First-principles data

formula & case & method & remark & segregation energy from the film's middle (negative if favorable) [eV per Al] \\
\hline
free-standing (101) slab of tetragonal (P42/nmc) HfO2 with 6 cation layers & indexed on a 3.6 × 3.6 × 5.2 Å cell, bare, doped with 1 Al for Hf and 1 interstitial H per 45 Å² cell, dopants in the second cation layer & r²SCAN+rVV10 & this method missed its lab check; the doped film is only metastable; the doped film is only metastable with the dopants in the middle & -0.460 \\